Computed values

We ran HSE06 on YNi2Zn in Pmma (remark: doubtful: it includes the strain energy of another functional's geometry) and found that its heat of formation is -0.40 eV atom⁻¹.
We ran PBEsol on ZnAl2GeO6 in R3 and found that its elastic stiffness c33 is 371.1 GPa, its elastic stiffness c44 is 91.31 GPa, its Poisson's ratio (Voigt–Reuss–Hill average) is 0.283, its longitudinal wave velocity of the polycrystalline aggregate is 8.379 km/s, its polycrystalline transverse sound velocity is 4.611 km/s and its Debye temperature from elastic wave velocities is 730.9 K.
When Ba4AsTe2I in I4/mmm (constrained to the Ba4SbTe2I lattice) is calculated with LAK, the hole effective mass (harmonic mean over directions) is 0.643 m0.
When Sc5Sb in Cmmm (P = 2 GPa) is calculated with r2SCAN, the volume per atom is 22.8 Å^3/atom.
We ran HSE06 on InAl2GaSb3As in Pm (biaxially strained by +1% in the (001) plane) and found that its volume per atom is 29.3 Å^3/atom.
We ran rVV10 on CF2OS in P21/c (biaxially strained by -2.25% in the (010) plane, cell otherwise fixed) and found that its energy relative to the unstrained structure is 1.501 meV atom⁻¹ and its average in-plane stress (σxx + σyy)/2 (tensile > 0) is -0.768 GPa.
When CuS in F-43m is calculated with TM (remark: doubtful), the energy per atom referenced to the C2/m structure is 14.81 meV atom⁻¹.
We ran rVV10 on Sc2Se2Te in R3m and found that its heat of formation is -1.47 eV atom⁻¹.